Simulation summary

La-Ag-Al compound La3Ag2Al4, film, in (001) orientation,, with a thickness of about 8 Å, orientation given in the ordered crystal's own axes by DFT-PBEsol → density of electronic states g(E) within roughly 0.2 eV on either side of the Fermi level 0.546 states/eV per atom
Hf-Au-Ga compound HfAu4Ga (space group Cmmm), (100) slab, 7.3 Å thin film by HSE12s → density of electronic states g(E) within roughly 0.2 eV on either side of the Fermi level 0.418 states/eV per atom
Sc-Pd-In compound ScPd2In7 (space group I4/mmm), (100) slab, 4.5 Å thin film by DFT-r2SCAN → density of electronic states g(E) within roughly 0.2 eV on either side of the Fermi level 0.638 states/eV per atom
Fe-Ir-Zn compound Fe2Ir3Zn (space group P4/mmm), (110) slab, 3.8 Å thin film by DFT-r2SCAN → density of electronic states g(E) within roughly 0.2 eV on either side of the Fermi level 1.200 states/eV per atom, near-E_F spin polarization -32.83 %, maximum atom-resolved spin moment 3.122 μ_B
La-Zn-Al compound LaZnAl (space group C2/m), (001) slab, 10.9 Å thin film by DFT-HSE06 → density of electronic states g(E) within roughly 0.2 eV on either side of the Fermi level 0.465 states/eV per atom
Ca-Rh-Bi compound CaRhBi (space group Pnma), (100) slab, 10.9 Å thin film by r²SCAN+SOC → density of electronic states g(E) within roughly 0.2 eV on either side of the Fermi level 0.503 states/eV per atom
Co-Pt-Cu compound CoPt2Cu2 (space group R3m) by DFT-PBEsol → density of electronic states g(E) within roughly 0.2 eV on either side of the Fermi level 0.774 states/eV per atom, near-E_F spin polarization -53.35 %, arithmetic mean of the Voigt and Reuss shear moduli 90.24 GPa, Young's modulus E in the Hill approximation 238.8 GPa, elastic stiffness c11 394.7 GPa, elastic stiffness c12 158.9 GPa
Rh5Cu (space group P4/mmm), (110) surface, 3.8 Å film by r²SCAN+rVV10+SOC → density of electronic states g(E) within roughly 0.2 eV on either side of the Fermi level 2.088 states/eV per atom
AuAg4, (110) film, about 9 Å thick ({210} on the underlying cubic axes) by DFT-r2SCAN → density of electronic states g(E) within roughly 0.2 eV on either side of the Fermi level 0.295 states/eV per atom
tantalum ruthenium germanide (TaRu2Ge) (space group I4/mmm), (100) slab, 8.3 Å thin film by DFT-r2SCAN → density of electronic states g(E) within roughly 0.2 eV on either side of the Fermi level 0.815 states/eV per atom
CrRh3 (space group P-6m2) by DFT-PBEsol → density of electronic states g(E) within roughly 0.2 eV on either side of the Fermi level 1.154 states/eV per atom, mean magnitude of the group velocity on the Fermi surface 3.430 10⁵ m/s
Ta-Nb-Sn compound TaNbSn (space group I4mm), (110) slab, 12.4 Å thin film by HSEsol → density of electronic states g(E) within roughly 0.2 eV on either side of the Fermi level 0.585 states/eV per atom
Pt-Ni-Cu compound PtNi2Cu5 (space group I4/mmm), (100) slab, 9.0 Å thin film by DFT (LDA) (remark: doubtful) → density of electronic states g(E) within roughly 0.2 eV on either side of the Fermi level 1.123 states/eV per atom
Pd6Cu5Ge, (010) film, about 13 Å thick (on the ordered crystal's own axes), with Pt for the outermost Cu by DFT-HSE06 → density of electronic states g(E) within roughly 0.2 eV on either side of the Fermi level 0.334 states/eV per atom
Ti2Sn3S6Se4 (space group C2/m), two-dimensional crystal, thickness 1 layer by HSE06+D3(BJ) → density of electronic states g(E) within roughly 0.2 eV on either side of the Fermi level 0.138 states/eV per atom
Ti-Ta-In compound Ti6TaIn5 (space group Cmmm), (010) slab, 6.6 Å thin film by DFT-HSE06 → density of electronic states g(E) within roughly 0.2 eV on either side of the Fermi level 1.069 states/eV per atom
Sr-Ca-Ir compound SrCa2Ir (space group Cmcm), (001) slab, 4.6 Å thin film by DFT (LDA) → density of electronic states g(E) within roughly 0.2 eV on either side of the Fermi level 0.502 states/eV per atom
L12 AgCu3 (space group Pm-3m), (111) surface, 6.4 Å film by DFT-HSE06 (remark: doubtful: the k-mesh, or the interpolation on it, may be too coarse) → density of electronic states g(E) within roughly 0.2 eV on either side of the Fermi level 0.372 states/eV per atom
Ta-Rh compound Ta5Rh (space group P4/mmm), (110) slab, 6.9 Å thin film by r²SCAN+D3(BJ)-ATM → density of electronic states g(E) within roughly 0.2 eV on either side of the Fermi level 1.187 states/eV per atom
MgAuIn (space group F-43m), (110) surface, 9.1 Å film by DFT-r2SCAN → density of electronic states g(E) within roughly 0.2 eV on either side of the Fermi level 0.359 states/eV per atom
iron aluminum silicide (Fe6AlSi5) (space group Immm), (001) slab, 5.8 Å thin film by DFT-r2SCAN → density of electronic states g(E) within roughly 0.2 eV on either side of the Fermi level 0.722 states/eV per atom, near-E_F spin polarization -62.74 %, maximum atom-resolved spin moment 2.125 μ_B
Ta-W-Mo compound TaW2Mo8 (space group C2/m), (001) slab, 11.9 Å thin film by r²SCAN+SOC → density of electronic states g(E) within roughly 0.2 eV on either side of the Fermi level 0.629 states/eV per atom
YRh2B2C (space group I4/mmm), (100) surface, 5.6 Å film by DFT-PBEsol → density of electronic states g(E) within roughly 0.2 eV on either side of the Fermi level 0.392 states/eV per atom
Hf-Zr-Zn compound HfZrZn4 (space group Immm) by OFR2 → density of electronic states g(E) within roughly 0.2 eV on either side of the Fermi level 0.649 states/eV per atom
Co-Ag-Cu compound Co3Ag2Cu2 (space group R3m) by DFT-r2SCAN → density of electronic states g(E) within roughly 0.2 eV on either side of the Fermi level 0.508 states/eV per atom, near-E_F spin polarization -48.83 %, maximum atom-resolved spin moment 2.030 μ_B
zirconium zinc oxide (Zr3ZnO) (space group Cmcm) by DFT (LDA) → density of electronic states g(E) within roughly 0.2 eV on either side of the Fermi level 0.740 states/eV per atom
Cu-Zn compound Cu6Zn (space group R-3), (10-11) slab, 8.5 Å thin film by DFT-HSE06 → density of electronic states g(E) within roughly 0.2 eV on either side of the Fermi level 0.269 states/eV per atom
V-Mn-Pd compound V2MnPd8, film, in (100) orientation,, with a thickness of about 13 Å, orientation given in the ordered crystal's own axes by DFT-PBEsol (remark: doubtful) → density of electronic states g(E) within roughly 0.2 eV on either side of the Fermi level 0.965 states/eV per atom, near-E_F spin polarization 13.96 %, maximum atom-resolved spin moment 3.896 μ_B
yttrium niobium carbide (Y2Nb2C3) (space group C2/m) by DFT-PBEsol → density of electronic states g(E) within roughly 0.2 eV on either side of the Fermi level 0.509 states/eV per atom, arithmetic mean of the Voigt and Reuss shear moduli 108.0 GPa, Young's modulus E in the Hill approximation 262.8 GPa, Poisson's ratio (Voigt–Reuss–Hill average) 0.216, longitudinal sound velocity v_l (polycrystalline) 6.929 km/s, transverse sound velocity v_t of the polycrystalline aggregate 4.170 km/s
Y3InS (space group Cmcm) by DFT-PBEsol → density of electronic states g(E) within roughly 0.2 eV on either side of the Fermi level 0.772 states/eV per atom, arithmetic mean of the Voigt and Reuss shear moduli 38.71 GPa, Young's modulus E in the Hill approximation 98.30 GPa, Poisson's ratio (Voigt–Reuss–Hill average) 0.270, longitudinal sound velocity v_l (polycrystalline) 4.763 km/s, transverse sound velocity v_t of the polycrystalline aggregate 2.675 km/s
InSe, (001) film, about 9 Å thick by LDA+SOC → density of electronic states g(E) within roughly 0.2 eV on either side of the Fermi level 0.386 states/eV per atom
LaYAgAl (space group F-43m), (110) surface, 10.4 Å film by r²SCAN+rVV10 → density of electronic states g(E) within roughly 0.2 eV on either side of the Fermi level 0.857 states/eV per atom